Computed values

rev-vdW-DF2 run on SiH3(NiPr2) adsorbed on the clean Ru(0001) surface, intact molecule, surface coverage 0.99 nm^-2 (remark: at best metastable, as a reacted form is lower in r2SCAN+rVV10) finished: shortest bond length between an H atom of the adsorbate and an Ru atom of the surface = 2.01 Å
r2SCAN+rVV10 run on CH4 adsorbed on bare RuAl(110), coverage 1.00 per nm², intact finished: shortest bond length between an H atom of the adsorbate and an Ru atom of the surface = 2.12 Å, largest adsorption-induced change in C-H bond length = 0.028 Å